Simulation summary

At the r2SCAN on HSE06 geometries level, N on As's site next to interstitial H in zinc-blende GaAs (F-43m) (charge 0, spin 1/2, about C3v symmetry, nucleus: N with 1 H at 1.04 Å and 3 Ga at 2.05 Å, part of the defect, 3.23 Å from the atom with the most spin) (remark: in a test radical the isotropic part was over 25% off the all-electron value) shows an a_iso(¹⁴N) of 50.0 MHz and an axial part b of the ¹⁴N hyperfine interaction (A∥ = a_iso + 2b) of 3.86 MHz.
According to rev-vdW-DF2, the reaction Me-amd* + H2O* → HMe-amd* + OH* on Co(0001) (HMe-amd: N,N'-dimethylacetamidine, Me-amd: N,N'-dimethylacetamidinate) has a TS O···H distance (bond cleavage) of 1.26 Å, a N-H bond length in the transition state (forming bond) of 1.24 Å, a magnitude of the TS imaginary frequency with the slab atoms held fixed of 806 cm⁻¹, a Bader charge on the adsorbate in the transition state (net) of -0.71 e and a ZPE(TS) − ZPE(reactant state) of -0.10 eV.